Crystal; Space group; Case; Method; Result
Mg₂YPd₃; P4/mmm, no. 123; -; r2SCAN+D3(BJ)-ATM+SOC; near-Fermi-level density of states (DOS, window half-width ≈ 0.4 eV) 0.410 states/eV per atom
YTl2GaI6; R3; neutral Y-on-Tl antisite (site 1 of 2), 30-atom cell; vdW-DF-cx; "cell spin magnetic moment 2 μB; largest local spin magnetic moment μ_spin 0.498 μB"
Ag₆Al (001); C2/m, no. 12; d_slab = 12.6 Å; MACE-MPA-0 (machine-learned potential); surface energy γ 0.88 J/m²
L12 Fe₃Pt; -; Cr_Pt defect, 1-in-8 replacement; SevenNet-0 (machine-learned potential); substitution energy E_sub 0.16 eV
Fe₄Ni₅ (100); I4/mmm, no. 139; d_slab = 3.8 Å; r²SCAN; "average nearest-neighbor distance 2.382 Å; film thickness measured between the outermost atomic centers 2.497 Å; shortest nearest-neighbor distance 2.295 Å"
Fe₄Co₃Pd (100); I4/mmm, no. 139; d_slab = 3.8 Å; GGA-PBEsol; net magnetization 2.16 Bohr magnetons per atom
PdCu₄In; F4̄3m, no. 216; Sn_In defect, 1-in-4 replacement; r²SCAN; "cell parameter a 6.875 Å; average bond length at the dopant site (16 nearest neighbors) 2.890 Å; atomic volume change ΔΩ/Ω_0 0.226 %"
Ta₂W₂O₁₁; R3̄m, no. 166; Zr_Ta defect, 1-in-4 replacement; rVV10; "cell spin magnetic moment 1 μB; largest local spin magnetic moment μ_spin 0.225 μB"